a 6-atom In cluster on Ru(0001), lowest heaped or upright form / r2SCAN+rVV10 (remark: the heaped form may be barely stable, or a saddle) / closest In···In contact within the cluster: 2.91 Å / shortest distance to a surface Ru atom: 2.62 Å / net atomic charge summed over the cluster, Bader method: 1.24 e / cluster net spin magnetic moment from Hirshfeld analysis: 0.0 Bohr magnetons / cluster–substrate binding energy excluding the relaxation of the detached cluster (positive = bound): 12.44 eV
In_3 on the α-cristobalite SiO₂(101) surface, surface F concentration 4.9 nm⁻², minimum-energy surface-parallel geometry / r2SCAN+rVV10 (remark: the flat form isn't level) / closest In···In contact within the cluster: 2.89 Å / shortest distance to a surface F atom: 3.48 Å / net atomic charge summed over the cluster, Bader method: 0.14 e / cluster net spin magnetic moment from Hirshfeld analysis: 2.8 Bohr magnetons / cluster–substrate binding energy excluding the relaxation of the detached cluster (positive = bound): 0.37 eV